Computed values

formula & space group & case & functional & result \\
\hline
Ba$_2$IrLaO$_6$ & C2/m & biaxially strained by -1% in the (001) plane & DFT-PBEsol & magnetization M 0.20 Bohr magnetons per atom \\
3R-molybdenum diselenide & - & +2% [0001] uniaxial strain, lateral dimensions fixed & PET-OMat-S+D3(BJ) (machine-learned potential) & elastic strain energy 1.180 meV per atom; uniaxial stress σ (positive in tension) 0.941 GPa \\